Task: estimate the r2SCAN meta-GGA result for the asymmetric 46.4° grain boundary (12 -11 5)/(16 -3 -5) (Σ29) in CsCl-type RuAl.
Answer: largest interstitial void radius (void center to nearest nucleus) 2.18 angstrom

Task: estimate the r2SCAN meta-GGA result for the (21-34) twin boundary in ruthenium with the hexagonal close-packed structure.
Answer: largest interstitial void radius, measured to the nearest nucleus 2.12 angstrom

Q: What does r2SCAN meta-GGA give for the Σ11 (113) [1-10] symmetric tilt boundary of face-centered cubic rhodium?
A: The largest interstitial void radius, measured to the nearest nucleus is 2.05 angstrom.

Task: estimate the r2SCAN meta-GGA result for the Σ25 (430)[001] symmetric tilt grain boundary in fluorite NiSi2 (remark: may depend on the cell's size).
Answer: largest interstitial void radius, measured to the nearest nucleus 2.38 angstrom

Q: What does r2SCAN meta-GGA give for the antiphase boundary on (1 2 1) with displacement vector 1/2[1 -1 1] in CsCl-type NiAl?
A: The largest interstitial void radius (void center to nearest nucleus) is 1.69 angstrom.

Task: estimate the r2SCAN meta-GGA result for the Σ41 (540)[001] symmetric tilt grain boundary in fcc Ir.
Answer: largest interstitial void radius, measured to the nearest nucleus 2.13 angstrom

Task: estimate the r2SCAN meta-GGA result for the symmetric Σ57 (558) tilt boundary about [1-10] in bcc-Nb (remark: may depend on the cell's size).
Answer: largest interstitial void radius, measured to the nearest nucleus 2.12 angstrom

Q: What does r2SCAN meta-GGA give for Σ3 (552)/(112)[1-10] asymmetric tilt grain boundary in fcc Cu?
A: The largest interstitial void radius, measured to the nearest nucleus is 1.90 angstrom.

Q: What does r2SCAN meta-GGA give for the Σ41 (540)[001] symmetric tilt grain boundary in bcc W?
A: The largest interstitial void radius, measured to the nearest nucleus is 2.03 angstrom.

Task: estimate the r2SCAN meta-GGA result for the Σ3 (112)[1-10] symmetric tilt grain boundary in CsCl-type IrAl.
Answer: largest interstitial void radius, measured to the nearest nucleus 1.90 angstrom

Task: estimate the r2SCAN meta-GGA result for the (110) twin boundary in MnP-type NiSi.
Answer: largest interstitial void radius, measured to the nearest nucleus 1.94 angstrom

Q: What does r2SCAN meta-GGA give for the (211) twin interface in monoclinic HfO2 (remark: may depend on the cell's size)?
A: The largest interstitial void radius, measured to the nearest nucleus is 2.12 angstrom.

Q: What does r2SCAN meta-GGA give for the asymmetric 67° grain boundary (1 -2 0)/(-1 -4 2) in MnP-type RhSi?
A: The largest interstitial void radius (void center to nearest nucleus) is 2.29 angstrom.

Task: estimate the r2SCAN meta-GGA result for the Σ5 (210)[001] symmetric tilt grain boundary in rutile TiO2 (remark: may depend on the cell's size; a lower structure may exist).
Answer: largest interstitial void radius, measured to the nearest nucleus 2.06 angstrom

Task: estimate the r2SCAN meta-GGA result for the Σ19 (532)[-111] symmetric tilt grain boundary in diamond-cubic Si.
Answer: largest interstitial void radius, measured to the nearest nucleus 2.77 angstrom

Task: estimate the r2SCAN meta-GGA result for the Σ9 (771)/(-5-57)[1-10] asymmetric tilt grain boundary in diamond-cubic C (remark: a lower structure may exist).
Answer: largest interstitial void radius, measured to the nearest nucleus 1.85 angstrom

Q: What does r2SCAN meta-GGA give for the Σ13 (510)[001] symmetric tilt grain boundary in θ-CuAl2 (remark: a lower structure may exist)?
A: The largest interstitial void radius, measured to the nearest nucleus is 2.18 angstrom.

Q: What does r2SCAN meta-GGA give for the Σ21 (111) twist grain boundary in rock-salt MgO?
A: The largest interstitial void radius, measured to the nearest nucleus is 1.94 angstrom.

Task: estimate the r2SCAN meta-GGA result for the Σ3 (55-1)/(117)[1-10] asymmetric tilt grain boundary in rock-salt TaC (remark: a lower structure may exist).
Answer: largest interstitial void radius, measured to the nearest nucleus 1.94 angstrom

Q: What does r2SCAN meta-GGA give for the Σ5 (430)/(100)[001] asymmetric tilt grain boundary in bcc Ta?
A: The largest interstitial void radius, measured to the nearest nucleus is 2.28 angstrom.